Computed values

At the DD-PBE0 on HSE06 geometries level, Al on Hf's site next to Ta on Hf's site in monoclinic HfO2 [P21/c] (charge -1, spin 1/2, about C1 symmetry, nucleus: O with 1 Ta at 2.02 Å and 2 Hf at 2.09 to 2.12 Å, 2.02 Å from the atom with the most spin) shows a ¹⁷O A_iso of 3.68 MHz, an anisotropic ¹⁷O hyperfine coupling constant b (A∥ = a + 2b) of -2.97 MHz, a ¹⁷O nuclear quadrupole coupling e²Qq/h of -1.46 MHz and a spin density integrated over the atom's Voronoi cell of 0.028 electrons.
According to rev-vdW-DF2, solid Bi2(Et)4Te (molecular crystal, space group P43212, 4 formula units per primitive cell) (remark: this method missed its lab check on differences between like compounds; melting and decomposition are ignored; this method overstates metal-organics' vapor pressures, on average over tenfold; a very soft mode may overstate the entropy and pressure; this functional's sublimation energies depend on the pseudopotentials) has a log10 VP (Pa, 25 °C) of -5.3, a log10 VP (Pa, 100 °C) of -0.5, a log10 VP (Pa, 150 °C) of 1.7, a log10 VP (Pa, 200 °C) of 3.4 and a T_sub(P_vap = 1 Torr) of 435 K.